Computed values

[HSE06 (partly with r²SCAN force constants) + T-matrix and Boltzmann transport] zinc-blende CSi, aluminum-on-silicon substitution, N_defect = 1e20 cm^-3, charge state -1, free-carrier scattering omitted (remark: the same calculation in r2SCAN missed its lab check on dopants that give free carriers; the defect's scattering is probably a little low): phonon thermal conductivity at 300 K with defect-induced force-constant changes but no mass difference = 454 W/(m·K)
[HSE06 (partly with r²SCAN force constants) + T-matrix and Boltzmann transport] monoclinic HfO2 (space group P2_1/c, monoclinic), nitrogen-on-oxygen substitution, three-coordinate oxygen site, charge state -1, without electron-phonon scattering, orientationally averaged (remark: the same calculation in r2SCAN missed its lab check on dopants that give free carriers; the defect's scattering is probably a little low; the host's anharmonic force constants fit less well than usual): lattice heat conductivity for 1 × 10¹⁷ defects per cubic centimetre at 300 K = 13.1 W/(m·K), κph (T = 300 K, n_def = 1 × 10¹⁸ cm⁻³) = 13.1 W/(m·K), 300 K lattice thermal conductivity at a defect density of 1E19 cm-3 = 13.0 W/(m·K), phonon thermal conductivity at 300 K and a defect density of 1 × 10²⁰ cm⁻³ = 12.7 W/(m·K), phonon heat conductivity for 1 × 10²¹ defects per cubic centimeter at 300 K = 10.6 W/(m·K)
[r²SCAN + T-matrix and Boltzmann transport] diamond (C), fluorine in an interstitial position, neutral charge state, 1 unpaired electron, defect concentration 1 × 10²⁰ cm⁻³ (remark: this method missed its lab check; leaves out scattering by the defect's spin or reorientation; rough, as an atom is too loosely held to be harmonic): LTC at 300 K with a 20 nm boundary MFP = 67.1 W/(m·K), LTC at 300 K with a 100 nm boundary MFP = 210 W/(m·K), LTC at 300 K with a 1000 nm boundary MFP = 524 W/(m·K)
[PBEsol (partly with r²SCAN force constants) + T-matrix and Boltzmann transport] wurtzite AlN (space group P6_3mc, hexagonal), manganese in an interstitial position, direction-averaged, q = +1, n_def = 1e20 cm⁻³, carrier-phonon scattering not included (remark: the same calculation in r2SCAN missed its lab check on dopants that give free carriers; the defect's scattering is probably a little low): LTC at 300 K with a 20 nm boundary MFP = 28.2 W/(m·K), LTC at 300 K with a 100 nm boundary MFP = 60.8 W/(m·K), LTC at 300 K with a 1000 nm boundary MFP = 109 W/(m·K)
[HSE06 (partly with r²SCAN force constants) + T-matrix and Boltzmann transport] cubic BN, hafnium-on-boron substitution, N_defect = 1e20 cm^-3, charge state +1, free-carrier scattering omitted (remark: the same calculation in r2SCAN missed its lab check on dopants that give free carriers; from a small supercell, whose images affect the defect strongly): phonon thermal conductivity at 300 K with the defect's mass mismatch but unchanged force constants = 334 W/(m·K)
[PBEsol (partly with r²SCAN force constants) + T-matrix and Boltzmann transport] wurtzite ZnO (space group P63mc), P on Zn's site, charge +3, no free-carrier scattering, 1e20 defects/cm³, averaged over directions (remark: the same calculation in r2SCAN missed its lab check on dopants that give free carriers; the defect's scattering is probably a little low): phonon thermal conductivity at 300 K with defect-induced force-constant changes but no mass difference = 22.3 W/(m·K)
[PBEsol (partly with r²SCAN force constants) + T-matrix and Boltzmann transport] β-Ga2O3 (space group C2/m), interstitial F, charge -1, no free-carrier scattering, 1e20 defects/cm³, axes b < c < a (remark: the same calculation in r2SCAN missed its lab check on dopants that give free carriers; the defect's scattering is probably a little low): lattice thermal conductivity κ_lat in the [100] direction at 300 K = 11.3 W/(m·K), lattice thermal conductivity along the b axis at 300 K = 18.0 W/(m·K), κ_lat normal to the ab plane at 300 K = 14.8 W/(m·K)
[r²SCAN + T-matrix and Boltzmann transport] zinc-blende AlP (space group F-43m), Cu on Al's site, charge -2, no free-carrier scattering, 1e20 defects/cm³ (remark: this method missed its lab check on dopants that give free carriers; the defect's scattering is probably a little low): phonon thermal conductivity at 300 K with defect-induced force-constant changes but no mass difference = 76.3 W/(m·K)